Calculated properties

According to rev-vdW-DF2, the surface reaction CH₃Br_ads → CH₃_ads + Br_ads on tetragonal MoSi₂(110) terminated by both Mo and Si atoms has a C-Br distance in the transition state (breaking bond) of 2.62 Å, a magnitude of the transition state's imaginary frequency (rigid slab) of 284 cm-1, a net Bader charge on the adsorbate in the transition state of -0.40 e and a zero-point correction to the forward barrier of -0.11 eV.